Simulation summary

crystal & symmetry & system & functional & remark & substitution energy [eV] \\
\hline
Y$_{6}$As$_{2}$PS$_{3}$ & P$\bar{1}$, #2 & Se$_{\mathrm{S}}$ (site 2 of 2), sublattice concentration 1/9 & PET-MAD-S 1.6 (machine-learned potential) & - & 0.50 \\
La$_{2}$Cu$_{2}$O$_{5}$ & Pbam, #55 & W$_{\mathrm{La}}$, sublattice concentration 1/8 & PBEsol & - & 3.50 \\
RuCu3Al8 & Pm-3m & Cd substituting for Al, 1 in 32 & PBEsol & - & 0.95 \\
Y$_{5}$As$_{3}$ & P6$_{3}$/mcm, #193 & Hf$_{\mathrm{Y}}$ (15-fold site), sublattice concentration 1/20 & SG4 & doubtful: it includes the strain energy of another functional's geometry & 1.00 \\
Y$_{2}$Sc$_{6}$O & Fm$\bar{3}$m, #225 & Hf$_{\mathrm{Y}}$, sublattice concentration 1/8 & HSE06 & - & -0.12 \\
BaAuSbTe3 & P21/m & Bi substituting for Te (next to 1 Au and 2 Sb), 1 in 12 & PBEsol & - & 1.07 \\
Ca$_{2}$CuO$_{3}$ & Immm, #71 & Ga$_{\mathrm{Cu}}$, sublattice concentration 1/5 & PBEsol & - & -1.00 \\
Pd$_{2}$BiO$_{4}$ & P$\bar{1}$, #2 & Sn$_{\mathrm{Bi}}$, sublattice concentration 1/4 & HSE06 & doubtful: a missing or small moment may come from starting with too little spin, or none & 0.81 \\
Ba$_{4}$AgAuO$_{6}$ & Cmcm, #63 & P$_{\mathrm{O}}$ (site 3 of 3), sublattice concentration 1/12 & r2SCAN & - & 4.40 \\
Nb$_{2}$PtSi$_{2}$ & C2/m, #12 & Co$_{\mathrm{Pt}}$, sublattice concentration 1/6 & r2SCAN+rVV10 & doubtful: it includes the strain energy of another functional's geometry & 0.52 \\
MnCo$_{2}$Ge & Fm$\bar{3}$m, #225 & Ni$_{\mathrm{Mn}}$, sublattice concentration 1/8 & PBEsol & - & 0.49 \\
CuCr2Te4 & I41/amd & Ga substituting for Cu, 1 in 4 & r2SCAN & - & -0.42 \\
In$_{3}$Au$_{3}$PdSn$_{2}$ & P3m1, #156 & As$_{\mathrm{Sn}}$ (10-fold site), sublattice concentration 1/8 & PET-OMat-S (machine-learned potential) & - & 0.56 \\
NiAuSn$_{6}$ & C2/m, #12 & As$_{\mathrm{Sn}}$ (site 3 of 4), sublattice concentration 1/24 & PBEsol & doubtful & 0.03 \\
K2HgGeI6 & R3 & Cl substituting for I (next to 1 Ge), 1 in 24 & PET-OMat-S (machine-learned potential) & - & -0.91 \\
Ba$_{3}$In$_{2}$Ge$_{4}$ & C2/m, #12 & As$_{\mathrm{Ge}}$ (next to 3 In), sublattice concentration 1/12 & r2SCAN & - & -0.72 \\
In$_{4}$NPAs$_{2}$ & Pmm2, #25 & Ge$_{\mathrm{P}}$, sublattice concentration 1/4 & HSE06 & doubtful: it includes the strain energy of another functional's geometry & 1.63 \\
PtPd$_{2}$Al & Fmmm, #69 & Sn$_{\mathrm{Al}}$, sublattice concentration 1/8 & PET-OMat-S (machine-learned potential) & - & 1.03 \\
Gd$_{3}$InO$_{6}$ & R$\bar{3}$, #148 & Tl$_{\mathrm{In}}$ (site 2 of 2), sublattice concentration 1/4 & HSE06 & - & 2.65 \\
ScWF6 & Fm-3m & Nb substituting for W, 1 in 4 & PET-OMAD-S (machine-learned potential) & - & -3.48 \\
MgSeO$_{4}$ & Pnma, #62 & H$_{\mathrm{O}}$ (site 3 of 3), sublattice concentration 1/32 & HSE06 & - & 3.58 \\
Al$_{5}$B$_{2}$P$_{2}$As$_{5}$ & R3m, #160 & Pb$_{\mathrm{Al}}$ (site 2 of 5), sublattice concentration 1/15 & PBEsol & - & 2.39 \\
Ti$_{4}$MnCu & P4/mmm, #123 & Zr$_{\mathrm{Ti}}$ (13-fold site), sublattice concentration 1/16 & optPBE-vdW & doubtful: it includes the strain energy of another functional's geometry & 0.47 \\
HfSe$_{3}$ & P2$_{1}$/m, #11 & C$_{\mathrm{Se}}$ (site 1 of 3), sublattice concentration 1/24 & HSE06+D3(BJ) & - & 4.26 \\